- La3VIn4 [Cmcm]: PBE maximum site-projected spin moment 2.660 μB